{"formula": "iron(III) arsenate", "sg": "C2, no. 5", "xc": "DFT (PBEsol)", "magnetic moment [Bohr magnetons per atom]": 0.00}
{"formula": "NbMoIr6", "sg": "P-6m2, no. 187", "case": "uniaxial strain ε = +1.6% along [1-100]", "xc": "DFT (LDA)", "remark": "doubtful: the average over energy may be far from the value at the Fermi level itself, and can even change the other way", "DOS near EF (about ±0.2 eV) [states/eV per atom]": 0.499}